Simulation summary

Within PET-MAD (a learned potential, unrelaxed), the sulfur dopant occupying germanium site 3, surrounded by 4 Ti and 3 Si, in the film of an a-Ti0.50(Si,Ge)0.50-on-Si0.5Ge0.5 contact (wide sample 3) is found to have a segregation energy from the bulk of -1.33 eV.
a substitutional gallium dopant at the a-Ti0.50(Si,Ge)0.50-on-Si0.5Ge0.5 contact (wide sample 3, atomic layer 5, Si site 3, neighbouring atoms: 1 Ge and 3 Si) was studied in PET-MAD (a learned potential, unrelaxed), where its segregation energy from the bulk equals 0.0926 eV.
Within PET-MAD (a learned potential, unrelaxed), Sb for Si in plane 1 (site 1, with 2 Ti and 4 Si as neighbours) at a contact of amorphous Ti0.50Si0.50 on Si, sample 14 is found to have a segregation energy from the bulk of 0.988 eV.
Within PET-MAD (a learned potential, unrelaxed), sample 1 of the Ge/amorphous Ti0.50Ge0.50 junction with Ge replaced by B at site 7 of the film (neighbour shell of 7 Ti and 1 Ge) is found to have a segregation energy from the bulk of 0.0823 eV.
silicon contacted by amorphous Ti0.50Si0.50 (sample 3) with In in place of Si at site 4 of plane 4 (4 neighboring Si atoms) was studied in PET-MAD (a learned potential, unrelaxed), where its segregation energy from the bulk equals -0.333 eV.
B for Si in plane 5 (site 8, with 4 Si as neighbours) at a contact of amorphous Ti0.50Si0.50 on Si, wide sample 1 was studied in r²SCAN (our DFT code, on VASP's structure), where its segregation energy from the bulk equals -0.664 eV and its shift of the electron barrier equals 0.432 eV.
the As-on-Ge substitutional defect with 6 Ti and 1 Ge neighbours in the amorphous Ti0.50(Si,Ge)0.50 overlayer on Si0.5Ge0.5 (contact sample 9, site 8) was studied in HSE06 with spin–orbit coupling, where its segregation energy from the bulk equals -1.54 eV and its shift of the electron barrier equals 0.0444 eV.
Within r²SCAN (VASP, relaxed, force limit: 0.015, k points: 4, spin orbit: False), substitutional Sb on Si site 1 (1 Ge and 3 Si neighbors) in layer 5 of the a-Ti0.33(Si,Ge)0.67/Si0.5Ge0.5 interface (sample 4) is found to have a segregation energy from the bulk of -0.152 eV, a shift of the electron barrier of -0.799 eV and a volume added by the dopant of 8.74 Å³.
Se_Ge at the a-Ti0.33(Si,Ge)0.67/Si0.5Ge0.5 contact (plane 5, site 4, 3 Ge + 1 Si neighbours, sample 4) was studied in r²SCAN (VASP, relaxed), where its segregation energy from the bulk equals -0.309 eV, its shift of the electron barrier equals -0.261 eV and its volume added by the dopant equals 7.27 Å³.
Within PET-MAD (a learned potential, unrelaxed), sample 4 of the Ge/amorphous Ni0.50Ge0.50 junction with Ge replaced by C at site 1 of the film (neighbour shell of 2 Ni and 3 Ge) is found to have a segregation energy from the bulk of 0.225 eV.
Within HSE06 (VASP, unrelaxed), the sulfur impurity occupying silicon site 8 in plane 4, surrounded by 4 Si, at an amorphous Ti0.50Si0.50 contact on silicon (wide sample 9) is found to have a segregation energy from the bulk of -0.4 eV and a shift of the electron barrier of -0.662 eV.
the phosphorus interstitial at site 1 (4 Pt and 2 Si neighbours) in an amorphous Pt0.50Si0.50 contact layer on silicon (sample 1) was studied in PET-MAD (a learned potential, unrelaxed), where its segregation energy from the bulk equals 1.35 eV.